{"compound": "Ga2Pd", "space_group": "Cmce", "method": "r2SCAN", "reflectivity for light of wavelength 450 nm [%]": 59, "reflectivity for light of wavelength 550 nm [%]": 59, "reflectivity for light of wavelength 633 nm [%]": 68, "reflectivity for light of wavelength 650 nm [%]": 70}
{"compound": "CuGa3La", "space_group": "I-4m2", "method": "r2SCAN", "reflectivity for light of wavelength 450 nm [%]": 57, "reflectivity for light of wavelength 550 nm [%]": 56, "reflectivity for light of wavelength 633 nm [%]": 53, "reflectivity for light of wavelength 650 nm [%]": 53}
{"compound": "Ag15Ca2In2", "space_group": "R-3m", "method": "r2SCAN", "reflectivity for light of wavelength 450 nm [%]": 74, "reflectivity for light of wavelength 550 nm [%]": 84, "reflectivity for light of wavelength 633 nm [%]": 87, "reflectivity for light of wavelength 650 nm [%]": 87}
{"compound": "Ca2Ga4PdZn3", "space_group": "P-4m2", "method": "r2SCAN", "reflectivity for light of wavelength 450 nm [%]": 51, "reflectivity for light of wavelength 550 nm [%]": 66, "reflectivity for light of wavelength 633 nm [%]": 74, "reflectivity for light of wavelength 650 nm [%]": 75}
{"compound": "Mg2NbPd3", "space_group": "P4/mmm", "method": "r2SCAN", "reflectivity for light of wavelength 450 nm [%]": 57, "reflectivity for light of wavelength 550 nm [%]": 57, "reflectivity for light of wavelength 633 nm [%]": 67, "reflectivity for light of wavelength 650 nm [%]": 67}
{"compound": "Fe4HfTi3", "space_group": "P4/mmm", "method": "r2SCAN", "reflectivity for light of wavelength 450 nm [%]": 58, "reflectivity for light of wavelength 550 nm [%]": 58, "reflectivity for light of wavelength 633 nm [%]": 58, "reflectivity for light of wavelength 650 nm [%]": 57}
{"compound": "Co3GaMo2", "space_group": "P63/mmc", "method": "r2SCAN", "reflectivity for light of wavelength 450 nm [%]": 57, "reflectivity for light of wavelength 550 nm [%]": 60, "reflectivity for light of wavelength 633 nm [%]": 60, "reflectivity for light of wavelength 650 nm [%]": 60}
{"compound": "InPtRhZr", "space_group": "F-43m", "method": "r2SCAN", "reflectivity for light of wavelength 450 nm [%]": 45, "reflectivity for light of wavelength 550 nm [%]": 40, "reflectivity for light of wavelength 633 nm [%]": 38, "reflectivity for light of wavelength 650 nm [%]": 37}
{"compound": "PSb3Zr5", "space_group": "P63/mcm", "method": "r2SCAN", "reflectivity for light of wavelength 450 nm [%]": 48, "reflectivity for light of wavelength 550 nm [%]": 51, "reflectivity for light of wavelength 633 nm [%]": 57, "reflectivity for light of wavelength 650 nm [%]": 57}
{"compound": "Pd8SiP2", "space_group": "C2/m", "method": "r2SCAN", "reflectivity for light of wavelength 450 nm [%]": 48, "reflectivity for light of wavelength 550 nm [%]": 54, "reflectivity for light of wavelength 633 nm [%]": 55, "reflectivity for light of wavelength 650 nm [%]": 56}
{"compound": "Ca2InRh", "space_group": "Cm", "method": "r2SCAN+rVV10", "reflectivity for light of wavelength 450 nm [%]": 45, "reflectivity for light of wavelength 550 nm [%]": 48, "reflectivity for light of wavelength 633 nm [%]": 51, "reflectivity for light of wavelength 650 nm [%]": 50}
{"compound": "Pt5Zn4Zr", "space_group": "P4/mmm", "method": "r2SCAN", "reflectivity for light of wavelength 450 nm [%]": 49, "reflectivity for light of wavelength 550 nm [%]": 58, "reflectivity for light of wavelength 633 nm [%]": 63, "reflectivity for light of wavelength 650 nm [%]": 63}
{"compound": "AlAuCu2Zn", "space_group": "P21/m", "method": "r2SCAN", "reflectivity for light of wavelength 450 nm [%]": 55, "reflectivity for light of wavelength 550 nm [%]": 69, "reflectivity for light of wavelength 633 nm [%]": 77, "reflectivity for light of wavelength 650 nm [%]": 78}
{"compound": "Co2PdRh", "space_group": "P4/mmm", "method": "r2SCAN", "reflectivity for light of wavelength 450 nm [%]": 66, "reflectivity for light of wavelength 550 nm [%]": 68, "reflectivity for light of wavelength 633 nm [%]": 68, "reflectivity for light of wavelength 650 nm [%]": 68}
{"compound": "BaO3Rh", "space_group": "P63/mmc", "method": "r2SCAN", "reflectivity for light of wavelength 450 nm [%]": 20, "reflectivity for light of wavelength 550 nm [%]": 19, "reflectivity for light of wavelength 633 nm [%]": 15, "reflectivity for light of wavelength 650 nm [%]": 15}
{"compound": "CaCuGa4", "space_group": "Cmcm", "method": "r2SCAN", "reflectivity for light of wavelength 450 nm [%]": 69, "reflectivity for light of wavelength 550 nm [%]": 72, "reflectivity for light of wavelength 633 nm [%]": 74, "reflectivity for light of wavelength 650 nm [%]": 73}
{"compound": "Au2CuGeSe4", "space_group": "I-4", "method": "r2SCAN", "reflectivity for light of wavelength 450 nm [%]": 30, "reflectivity for light of wavelength 550 nm [%]": 22, "reflectivity for light of wavelength 633 nm [%]": 26, "reflectivity for light of wavelength 650 nm [%]": 28}
{"compound": "As2NiPdSr", "space_group": "I-4m2", "method": "r2SCAN", "reflectivity for light of wavelength 450 nm [%]": 38, "reflectivity for light of wavelength 550 nm [%]": 49, "reflectivity for light of wavelength 633 nm [%]": 49, "reflectivity for light of wavelength 650 nm [%]": 49}
{"compound": "N3Sc2Si3Ti4", "space_group": "C2/c", "method": "r2SCAN", "reflectivity for light of wavelength 450 nm [%]": 46, "reflectivity for light of wavelength 550 nm [%]": 51, "reflectivity for light of wavelength 633 nm [%]": 52, "reflectivity for light of wavelength 650 nm [%]": 52}
{"compound": "AgMg6Sc", "space_group": "P-6m2", "method": "r2SCAN", "reflectivity for light of wavelength 450 nm [%]": 69, "reflectivity for light of wavelength 550 nm [%]": 71, "reflectivity for light of wavelength 633 nm [%]": 71, "reflectivity for light of wavelength 650 nm [%]": 72}
{"compound": "Fe3GeMo2", "space_group": "R-3m", "method": "r2SCAN", "reflectivity for light of wavelength 450 nm [%]": 55, "reflectivity for light of wavelength 550 nm [%]": 57, "reflectivity for light of wavelength 633 nm [%]": 58, "reflectivity for light of wavelength 650 nm [%]": 58}
{"compound": "Ca2Ag4Ga3Sn", "space_group": "P-4m2", "method": "r2SCAN", "reflectivity for light of wavelength 450 nm [%]": 52, "reflectivity for light of wavelength 550 nm [%]": 71, "reflectivity for light of wavelength 633 nm [%]": 74, "reflectivity for light of wavelength 650 nm [%]": 74}
{"compound": "InZn", "space_group": "P63/mmc", "method": "r2SCAN", "reflectivity for light of wavelength 450 nm [%]": 86, "reflectivity for light of wavelength 550 nm [%]": 86, "reflectivity for light of wavelength 633 nm [%]": 86, "reflectivity for light of wavelength 650 nm [%]": 86}
{"compound": "Au3CuZn2", "space_group": "Cmmm", "method": "r2SCAN", "reflectivity for light of wavelength 450 nm [%]": 51, "reflectivity for light of wavelength 550 nm [%]": 71, "reflectivity for light of wavelength 633 nm [%]": 90, "reflectivity for light of wavelength 650 nm [%]": 92}